Q: What does r2SCAN+rVV10 give for InSnTe3 (space group P-31m)?
A: The formation energy is -0.26 eV/atom.

Task: estimate the r2SCAN+rVV10 result for F8OSb2 (space group C2/m).
Answer: formation energy -2.24 eV/atom

Q: What does r2SCAN+U+rVV10 give for KNiRhBr6 (space group P312)?
A: The formation energy is -0.87 eV/atom.

Q: What does DFT (r2SCAN) give for CuRh3O6 (space group R3)?
A: The formation energy is -0.85 eV/atom.

Task: estimate the DFT (r2SCAN) result for AuFePd (space group Cmcm).
Answer: formation energy -0.05 eV/atom

Task: estimate the r2SCAN+rVV10 result for C14H19IN2 (space group P-1).
Answer: formation energy -0.10 eV/atom

Task: estimate the DFT (r2SCAN) result for CeH8KN4 (space group C2/c).
Answer: formation energy -0.57 eV/atom

Task: estimate the r2SCAN+rVV10 result for C18H10Cl2N2O2 (space group P-1).
Answer: formation energy -0.13 eV/atom

Task: estimate the DFT (r2SCAN) result for Ge2NRu2Sr2 (space group C2/m).
Answer: formation energy -0.64 eV/atom

Q: What does DFT (r2SCAN) give for CaCu2Zn10 (space group Fmmm)?
A: The formation energy is -0.16 eV/atom.

Task: estimate the r2SCAN+U+rVV10 result for Cs2MnCl2F2 (space group I4/mmm).
Answer: formation energy -2.51 eV/atom

Q: What does r2SCAN+rVV10 give for C4H10N4Si (space group P21)?
A: The formation energy is -0.11 eV/atom.

Q: What does r2SCAN+rVV10 give for C10H15ClN4O2S (space group P-1)?
A: The formation energy is -0.23 eV/atom.

Task: estimate the DFT (r2SCAN) result for As2AuNi (space group P-3m1).
Answer: formation energy -0.08 eV/atom

Task: estimate the DFT (r2SCAN) result for Ga12PtTb4 (space group Im-3m).
Answer: formation energy -0.69 eV/atom

Q: What does DFT (r2SCAN) give for Ag9AlZn2 (space group P4/mmm)?
A: The formation energy is -0.01 eV/atom.

Q: What does DFT (r2SCAN) give for InMgSr (space group P4/nmm)?
A: The formation energy is -0.43 eV/atom.

Task: estimate the r2SCAN+rVV10 result for Cl6CuHK2 (space group P21/c).
Answer: formation energy -1.30 eV/atom

Q: What does r2SCAN+U give for Fe2Si2O7 (space group P21/c)?
A: The formation energy is -2.35 eV/atom.

Q: What does DFT (r2SCAN) give for Cd2O8Sn3 (space group C2/m)?
A: The formation energy is -1.66 eV/atom.

Q: What does DFT (r2SCAN) give for Au3Ga5Y2 (space group P-4m2)?
A: The formation energy is -0.66 eV/atom.

Task: estimate the r2SCAN+U result for O12PuRb2Ta3 (space group R-3m).
Answer: formation energy -2.83 eV/atom

Q: What does DFT (r2SCAN) give for CLa6N2O3 (space group C2/m)?
A: The formation energy is -2.14 eV/atom.

Q: What does r2SCAN+rVV10 give for ordered Rb0.75K0.25Cl (space group Pm-3m)?
A: The formation energy is -2.27 eV/atom.

Task: estimate the DFT (r2SCAN) result for O6RhSr2Ti (space group Fm-3m).
Answer: formation energy -2.66 eV/atom

Task: estimate the DFT (r2SCAN) result for Hf2LiN3 (space group Cmcm).
Answer: formation energy -1.66 eV/atom

Q: What does DFT (r2SCAN) give for Ag7GaSn2Zn2 (space group Cmmm)?
A: The formation energy is 0.08 eV/atom.

Q: What does DFT (r2SCAN) give for CrB-type GaPr?
A: The formation energy is -0.69 eV/atom.

Task: estimate the r2SCAN+rVV10 result for C7H7KO6S (space group P-1).
Answer: formation energy -0.75 eV/atom

Q: What does r2SCAN+rVV10 give for Br5CLa3 (space group P-1)?
A: The formation energy is -1.89 eV/atom.

Task: estimate the DFT (r2SCAN) result for As2CrMo (space group Imm2).
Answer: formation energy -0.21 eV/atom

Task: estimate the r2SCAN+U+rVV10 result for Cl6K3Mn (space group P21/c).
Answer: formation energy -1.86 eV/atom